Computed values

[DFT-LDA] ZrO2 (0 1 0) (space group #12), 11.8 Å film: conduction band minimum below the vacuum level = 3.15 eV [measured: ZrO2 (phase not stated): electron affinity 2.07 eV]
[DFT (r2SCAN)] GaAl3P2Sb2 (space group Cm), (010) surface, 4.1 Å film: conduction band minimum below the vacuum level = 3.67 eV
[rVV10] HfS2 (space group #166), two-dimensional (2D) nanosheet, 3 layers: conduction band minimum below the vacuum level = 5.39 eV
[hybrid DFT (HSE06)] B-Ta2O5 (0 0 1), 5.4 Å film: conduction band minimum below the vacuum level = 4.52 eV [measured: Ta2O5 (phase not stated): electron affinity 3.2 eV]